Calculations on Ti₂TaAg [P4/mmm, #123] with DFT (r2SCAN) yield an interband ε2 (3 eV) of 11 and an interband ε2 (5 eV) of 9.7.
Calculations on Ru₂GaAs [P4/mmm, #123] with DFT (r2SCAN) yield a field gradient Vzz (Ru) of 0.55 ×10²¹ V/m², a field gradient's asymmetry (Ru) of 0.00, a quadrupole coupling size (Ru) of 6.07 MHz, a highest NQR line (Ru) of 1.82 MHz, a field gradient Vzz (Ga) of 0.72 ×10²¹ V/m² and a field gradient's asymmetry (Ga) of 0.00.
With DFT (r2SCAN), we obtain for Ta₂Cr₃Al [R-3m, #166] a mean Bader charge (Ta) of 0.52 e, a mean Bader charge (Cr) of -0.75 e and a mean Bader charge (Al) of 1.23 e.
With DFT (r2SCAN), we obtain for Sc2SiSe [P4/mmm] a states at the Fermi level per eV per atom of its element (Sc 3d) of 0.28, a states at the Fermi level per eV per atom of its element (Si 3p) of 0.25 and a states at the Fermi level per eV per atom of its element (Se 4p) of 0.029.
Calculations on CsRb₂InSb₂ [Ibam, #72] with r2SCAN+rVV10 yield a nearest neighbours (In–Sb) of 2.92 Å, a nearest neighbours (Rb–Sb) of 3.61 Å and a nearest neighbours (Cs–Cs) of 3.79 Å.
Calculations on Tl2MnSnCl6 [R-3] with r2SCAN+U+rVV10 yield an electrons per atom (filled shells, Tl 6s) of 2.0, a band centre from the valence band top (filled shells, Tl 6s) of -4.00 eV, an electrons per atom (filled shells, Tl 6p) of 0.7, an electrons per atom (filled shells, Mn 3d) of 5.2, a band centre from the valence band top (filled shells, Mn 3d) of -3.41 eV and an electrons per atom (filled shells, Sn 5s) of 1.9.
Calculations on CaRhIrSi2 [I-4m2] with DFT (r2SCAN) yield a states at Fermi level with spin-orbit coupling of 0.26 per eV per atom and a cohesive energy with spin-orbit coupling of 5.63 eV/atom.
With DFT (r2SCAN), we obtain for RuO(PO₄) [C2/c, #15] an electron density of states mass of 1.5 m_e, an effective density of conduction states at 300 K of 4.5e+19 per cm³, a distance to the next conduction band of its spin of 0.32 eV, a hole mass of 1.2 m_e, a hole density of states mass of 3.5 m_e and an effective density of valence states at 300 K of 1.6e+20 per cm³.